Calculated properties

orthorhombic Ga2AlP3 (Imm2), (100)-oriented surface, 11.7 Å film by PBE+D3 → ionization potential 5.46 eV
monoclinic Sn5Si4C3 (Cm) by DFT (PBE) → average volume per atom 20.1 Å³ per atom
rhombohedral TiSiC2 (R3m), neutral titanium-site vacancy (V_{Ti}), 28-atom cell by DFT (PBE) → average outward breathing displacement of the defect's nearest neighbours 0.071 Å, greatest distance moved by any host atom 0.209 Å
orthorhombic ordered RuCl1.5Br1.5 (Amm2) by rVV10 → unit-cell parameter a 5.820 Å, unit cell dimension b 10.82 Å, c-axis lattice parameter 6.258 Å
Ga2O3, (0001) film, about 9 Å thick by DFT (PBEsol) → theoretical direct gap Eg,dir 2.931 eV
hexagonal LuYIr6B3C (P-6m2) by DFT (PBE) → average volume per atom 13.4 Å³ per atom
fcc Ti, (110)-oriented surface, 14.3 Å film by DFT (PBEsol) → specific surface energy 2.08 J/m2; vs experimental value: Ti (phase not stated): mean surface energy 1.7 J/m² (high temperature, printed temperature unit doubtful)
monoclinic CdSnI3Br (Cm) by rev-vdW-DF2 → mean separation ⟨d⟩ between bromine and its 3 closest neighbors 2.934 Å, mean separation ⟨d⟩ between iodine and its 3 closest neighbors 3.103 Å
tetragonal ErTaO4 (I-4m2) by DFT (PBEsol) → magnetic moment per atom 0.50 μB per atom
monoclinic NiCu6 (C2/m) by EAM (force field) → frequency of the lowest Γ-point optical mode (negative values denote imaginary frequencies) 104.1 cm-1
monoclinic Ti7PtSi8 (Pm), arsenic on the silicon site (As_{Si}) (site 1 of 8), 1 in 16 by DFT (PBEsol) (remark: doubtful: it includes the strain energy of another functional's geometry) → substitution energy E_sub 0.53 eV
trigonal AuCu3Sn4 (P-3m1), (10-10)-oriented surface, 10.8 Å film by DFT (PBE) (remark: doubtful: it includes the strain energy of another functional's geometry) → specific surface energy 0.70 J/m2
monoclinic Rb2GeS3 (C2/m), bromine on the sulfur site (Br_{S}) (site 1 of 3), 16.7% Br by PBEsol0 (remark: doubtful) → theoretical largest energy gap near the Fermi level 1.618 eV
monoclinic Ag2CO3 (P21/m), (001)-oriented surface, 5.0 Å film by DFT (PBE) → ionization potential 5.81 eV
CdI2-type HfS2, free-standing 2D crystal, 3 layers by r²SCAN+D3(BJ) → theoretical energy band gap 1.56 eV; vs experimental value: bulk HfS2 (P-3m1): band gap 1.96 eV (indirect)
orthorhombic Zr4CN3 (Pmmm), neutral nitrogen self-interstitial (N_{i}), 32-atom cell by DFT (PBE) → greatest distance moved by any host atom 0.209 Å
tetragonal PbSbO2Br (I4mm), (100)-oriented surface, 7.9 Å film by RPBE → ionization potential 5.39 eV
Al4PBi2Sb (P3m1), neutral Sb vacancy, 32-atom cell, from the pure elements by DFT (PBE) → energy of formation 2.67 eV
monoclinic CuP2 (P21/c), (001)-oriented surface, 6.8 Å film by DFT (PBE) (remark: doubtful: it includes the strain energy of another functional's geometry) → specific surface energy 1.17 J/m2
ZnSnN2 (Pca21), (100) surface, 8.9 Å film by DFT (PBE) → avg. NN distance rNN 2.000 Å, distance between the top and bottom atomic planes of the slab 6.881 Å, shortest interatomic distance 1.905 Å
beta-cristobalite SiO2 (I-42d), (110)-oriented surface, 7.1 Å film by DFT (PBE) → theoretical energy band gap 3.56 eV; vs experimental value: bulk SiO2 (amorphous): band gap 8.9 eV (approximate)
monoclinic TiAl (C2/m), (001)-oriented surface, 4.3 Å film by DFT (PBEsol) → theoretical energy band gap 0.00 eV; vs experimental value: bulk TiAl (phase not stated): band gap 0 eV (metallic, no gap)
orthorhombic K2SnTe3 (Cmce), (001)-oriented surface, 13.3 Å film by AM05 → theoretical direct gap Eg,dir 1.200 eV
WMoS4 (Pmmn), sheet, 2 layers by MACE-MPA-0+D3(BJ) (machine-learned potential) → cleavage energy Ecl 0.51 J/m2